Calculated properties

CoCu5Al (space group I4mm, #107), (100) surface, 5.2 Å thick | DFT (PBEsol) (remark: doubtful: the cells may differ in a second way, such as a distortion that only some of them made, so their differences needn't come from the stated change) | magnetization M: 0.2 μB per atom